DFT results

| Compound | Symmetry | System | Method | Remark | Result |
|---|---|---|---|---|---|
| InAl3P4 | P-43m, cubic | P-site I, ordered phase of the alloy | DD-RSH-CAM | this charge state isn't settled | distance from the I atom to its nearest neighbour, Al (charge +2) 2.79 Å; displacement of the I atom from the lattice site (charge +2) 0.02 Å; distance from the I atom to its nearest neighbour, Al (charge +1) 2.77 Å; displacement of the I atom from the lattice site (charge +1) 0.04 Å; distance from the I atom to its nearest neighbour, Al (charge 0) 2.76 Å; displacement of the I atom from the lattice site (charge 0) 0.24 Å |
| Al4Sb3As | P-43m, cubic | Sb-site I, ordered phase of the alloy | r2SCAN+rVV10 | - | distance from the I atom to its nearest neighbour, Al (charge 0) 2.80 Å; displacement of the I atom from the lattice site (charge 0) 0.05 Å |